Calculated properties

We ran RPBE on orthorhombic CaAg (space group Cmcm) (remark: not checked against measurements) and found that its Fermi surface area summed over both spins is 20.9 Å⁻², its mean Fermi velocity is 6.86 ×10⁵ m/s and its density of states at the Fermi level is 0.657 states/(eV atom).

We ran transition-state theory on ωB97M-V//r2SCAN+rVV10 on (1-ethyl-1,4-cyclohexadiene)(ethylbenzene)ruthenium adsorbed on amorphous Ta2O5 surface with an OH density of 4.7 nm⁻² (1.27 nm² surface unit cell) (remark: not checked against measurements; one patch of a glass that a learned potential made; the slab has a lower form) and found that its Arrhenius activation energy of molecular desorption (250 °C) is 1.48 eV, its log10 of the rate constant of molecular desorption in s⁻¹ (150 °C) is 0.8, its log10 of the rate constant of molecular desorption in s⁻¹ (250 °C) is 4.2, its log10 of the rate constant of molecular desorption in s⁻¹ (350 °C) is 6.5 and its log10 of the rate constant of molecular desorption in s⁻¹ (450 °C) is 8.1.

We ran HSE06 on a Ti substitutional on Y (Ti(Y)) in YAG (Y3Al5O12) and found that its distance from the Ti atom to its nearest neighbour, O (charge +1) is 2.02 Å, its displacement of the Ti atom from the lattice site (charge +1) is 0.41 Å, its distance from the Ti atom to its nearest neighbour, O (charge 0) is 2.17 Å, its displacement of the Ti atom from the lattice site (charge 0) is 0.01 Å, its distance from the Ti atom to its nearest neighbour, O (charge -1) is 2.30 Å and its displacement of the Ti atom from the lattice site (charge -1) is 0.01 Å.

When gaseous ZnHF (name: fluorohydridozinc) is calculated with ωB97M-V//ωB97X-D3(BJ), the H 1s share of the orbital emptied by vertical ionization is 60 %, the Zn 4s share of the orbital emptied by vertical ionization is 19 %, the F 2p share of the orbital emptied by vertical ionization is 16 % and the root-mean-square radius of the orbital emptied by vertical ionization is 1.5 Å.